Simulation summary

the aqueous cleavage of the Si-N bond of Si(OSiH3)2(NH2)-NHSiH3 (a cluster model of silicon oxynitride) by H2PO4⁻, 3 further explicit waters, etchant at 1 mol/L, associative path by r²SCAN-D4/SMD//B3LYP-D4 (remark: this method missed its lab check; the change with temperature is unreliable; probably overstates the barrier, as another protonated group would leave first; ωB97M-V's Si-N barriers are far below those from measured etch rates) → log10 of the Eyring rate per bond in s⁻¹ (80 °C, 1 mol/L of etchant) 6.0, log10 of the Eyring rate per bond in s⁻¹ (160 °C, 1 mol/L of etchant) 5.3
Rh (rhodium) (space group #225), cleavage through a sheet of Ti on Rh sites in the (111) plane, 4.0 Ti per nm² or 1 per 4 primitive cells of the plane, neutral cell, cut between atomic planes 2.19 Å apart by PBEsol on rescaled r²SCAN geometries (remark: not checked against measurements; may be of another magnetic state) → relaxed work of separation (both faces together) 5.08 J/m²
diamond (carbon), vacancy-Al pair (V_{C}–Al_{C}), charge -1, spin 1, about D3d symmetry, nucleus: C with 4 C at 1.53 to 1.55 Å, 2.45 Å from the atom with the most spin, mean of 12 alike by PBEsol on HSE06 geometries → isotropic ¹³C hyperfine coupling a 4.40 MHz, axial ¹³C hyperfine coupling b (A∥ = a + 2b) 1.23 MHz, net spin on the atom (in its Voronoi cell) 0.017 electrons
a-InGaZnO (In:Ga:Zn = 5:1:3), In atom (bonded to 6 O at 2.14 to 2.29 Å), defect-free, quenched sample 6 by HSE06 on r²SCAN geometries (remark: such values missed their lab check, which had only other elements; a learned potential made the glass) → quadrupole coupling C_Q of ¹¹⁵In -145 MHz